DFT results

Crystal, Case, Theory, Remark, Result
aqueous-phase reaction of NH2O⁻ with Ge(GeH3)2(OH)-GeH3 (Ge cluster model) that breaks the Ge-Ge bond, "1 M etchant, 3 more waters treated explicitly, associative channel", ωB97M-V/SMD//B3LYP-D4, this method missed its lab check; ωB97M-V's barriers for Ge and SiGe are far above those from measured etch rates, gas-phase electronic part of the Gibbs energy barrier at 25 °C -39.1 kJ/mol; continuum solvation part of the Gibbs energy barrier at 25 °C 68.4 kJ/mol; zero-point part of the Gibbs energy barrier at 25 °C -5.0 kJ/mol; thermal enthalpy part of the Gibbs energy barrier at 25 °C 0.4 kJ/mol; entropic (-TΔS) part of the Gibbs energy barrier at 25 °C 54.1 kJ/mol
hydroxylated (0001) surface of wurtzite ZnO with 5.6 bridging OH groups per nm², "surface Zn atom (bonded to 3 O, and to O of the adsorbate; 1.3 Å below the adsorbate-free surface's top heavy atom) beside intact adsorbed hexafluoroacetylacetone (enol), surface coverage 0.92 nm⁻²", r²SCAN+rVV10, the slab has an unscreened polarization field; a bond of the surface opens, shortest bond length Zn-O 1.95 Å; longest bond length Zn-O 2.00 Å; bond length Zn-O (to the adsorbate) 2.18 Å
w-aluminum nitride, "zirconium at the aluminum position complexed with sulfur at the nitrogen position (Zr_Al–S_N), charge +1, spin 1/2, about Cs symmetry, nucleus: Zr with 4 N at 2.04 to 2.42 Å and 1 S at 2.44 Å, part of the defect and with the most spin", PBEsol on HSE06 geometries, "hardly checked against measurements for such a metal; much of the isotropic part may be the PAW potential's error; the isotropic part is numerically unsure by about 3 MHz; the orbital term is left out, and may be large; the isotropic part lacks core polarization", isotropic ⁹¹Zr hyperfine coupling a 58.7 MHz
a vacancy of O at the 180° domain wall on (010) in polar orthorhombic (Pca21) HfO2, "with the tetragonal pattern reversed and the polar layers in register, which is locally Pbca, at -2% biaxial strain across the polar axis, charge 0, defect at (0.25, 0.75, 0.25) of the non-polar parent's cell, 3-fold O site, one defect per 52 Å² of wall", LDA on r²SCAN+rVV10 geometries, not checked against measurements, binding energy to the wall (positive if they attract) 0.019 eV; size of its energy difference between the two domains 0.001 eV